Computed values

* an O vacancy with added H near the interface of amorphous HfO2 on amorphous Al2O3, 0.1 Å into the amorphous Al2O3 from interface 1: HSE06 (remark: one site in one model) H–Al bond length, the shortest bond of the H atom, in charge state +1 1.722 Å, intrinsic atomic orbital (IAO) partial charge of H in charge state +1 -0.29 e